Simulation summary

| Crystal | System | Theory | Remark | Quadrupole interaction constant C_Q of the ⁷¹Ga nucleus [MHz] | Quadrupolar asymmetry |
|---|---|---|---|---|---|
| amorphous InGaZnO4 generated with a cooling rate of 270 K/ps | Ga atom (bonded to 5 O at 1.86 to 2.19 Å), pristine, quenched model 2 | DFT-r2SCAN | such values missed their lab check; a learned potential made the glass | 20.1 | 0.71 |